F interstitial in a TiN(001)/monoclinic HfO2(010)/TiN(001) stack containing 7.5 additional O per nm², 2.4 Å deep in the electrode from interface 1, areal density 9.4×10¹³ cm⁻² by r²SCAN (remark: one site in one model; the defect moves or rebonds away from this site) -> d_min of the F atom (bond to Ti) 2.230 Å, Bader partial charge of F -0.88 e